CuYSrTe3 in P21/m was studied in r²SCAN+rVV10 shifted to the HSE06 gap, where its refractive index n for 589 nm light polarised at 34° to the c axis equals 3.02, its index of refraction for b-polarized light (589 nm) equals 3.20 and its refractive index n at 48° from [100] (λ = 589 nm) equals 3.25.

RhYBa3O6 in R-3c was studied in r2SCAN, where its O 2p electron count per atom (filled states) equals 5.1 and its barycentre of the filled part of the O 2p band referenced to the valence band edge Ev equals -2.70 eV.